According to PET-MAD-S 1.6 (machine-learned potential), La3O4Br in P4/mmm has a bulk modulus of 61 GPa. According to PET-MAD-S 1.6 (machine-learned potential), tetragonal Ta₄WV in P4/mmm has a bulk modulus of 158 GPa. According to DFT-HSE06, Zr3Ni in P4/mmm has a bulk modulus of 116 GPa. According to DFT-HSE06, rhombohedral Sc₂MoAl₃ in R-3m has a bulk modulus of 115 GPa. According to DFT-HSE06, orthorhombic TaW₃Si₈ in Pmmm has a bulk modulus of 229 GPa. At the DFT-PBEsol level, cubic MgZrPdAg in F-43m shows a bulk modulus of 119 GPa. At the DFT-PBEsol level, tetragonal Y₃RuNi₂ in P4/mmm shows a bulk modulus of 102 GPa. Experimentally, MgS (Fm-3m) has a bulk modulus of 78.9 GPa. According to DFT-r2SCAN, cubic MgS in F-43m has a bulk modulus of 61 GPa. At the rev-vdW-DF2 level, rhombohedral CaSb₂S₄ in R-3m shows a bulk modulus of 38 GPa. At the PET-MAD-S 1.6+D3(BJ) (machine-learned potential) level, In7P2Sb5 in R3m shows a bulk modulus of 49 GPa. At the DFT-PBEsol level, Ta2Ni4Al3Ge3 in I4/mmm shows a bulk modulus of 170 GPa. According to DFT-PBEsol, hexagonal Nb₆RuAlC₄ in P-6m2 has a bulk modulus of 235 GPa. At the DFT-PBEsol level, ZrMoIr6 in P4/mmm shows a bulk modulus of 330 GPa. According to DFT-HSE06, orthorhombic Ta₄CuAu₂ in Cmmm has a bulk modulus of 209 GPa. At the DFT-PBEsol level, trigonal Pd₃Si₂ in P-3m1 shows a bulk modulus of 171 GPa. At the PET-OMat-S (machine-learned potential) level, monoclinic Ca₃Cd₆BiSb₂ in C2/m shows a bulk modulus of 39 GPa. At the DFT-HSE06 level, tetragonal HfRh₄Zn₂Ga in P4/mmm shows a bulk modulus of 200 GPa. At the DFT-r2SCAN level, GaNbO4 in C2/m shows a bulk modulus of 189 GPa. According to Stillinger-Weber (force field), trigonal Zn₈Se₃Te₅ in P3m1 has a bulk modulus of 72 GPa. According to MACE-MPA-0 (machine-learned potential), monoclinic SnPtO₄ in P2/m (remark: doubtful) has a bulk modulus of 174 GPa. According to DFT-PBEsol, rhombohedral InAlO₃ in R32 has a bulk modulus of 201 GPa. At the PET-OMAD-S (machine-learned potential) level, NbVMo2 in P4/mmm shows a bulk modulus of 207 GPa. According to HSE12, hexagonal Hf₄InAl in P-6m2 has a bulk modulus of 117 GPa. At the MACE-MPA-0 (machine-learned potential) level, Li2GeS3 in Cc shows a bulk modulus of 32 GPa. At the SevenNet-0 (machine-learned potential) level, tetragonal MgPdZn₂ in P4/mmm shows a bulk modulus of 102 GPa. According to MACE-MPA-0 (machine-learned potential), tetragonal Ba₃LaC₄ in I4/mmm (remark: doubtful: it relaxed to a cell whose proportions differ from the given one's by over 8%) has a bulk modulus of 43 GPa. At the PET-OMat-S (machine-learned potential) level, YZrB4 in P6/mmm shows a bulk modulus of 189 GPa. According to PET-OMat-S (machine-learned potential), tetragonal KLiSe in P4/nmm has a bulk modulus of 24 GPa. At the DFT (LDA) level, monoclinic BaTe₃ in C2/m (remark: doubtful: the cell is unstable against strain in DFT) shows a bulk modulus of 29 GPa. According to DFT-PBEsol, tetragonal SnSbO₂I in I4mm has a bulk modulus of 51 GPa. According to PET-OMAD-S (machine-learned potential), Mo3TiV2C6 in P3m1 has a bulk modulus of 301 GPa. According to DFT-PBEsol, RbK4AuP2 in R-3m has a bulk modulus of 22 GPa.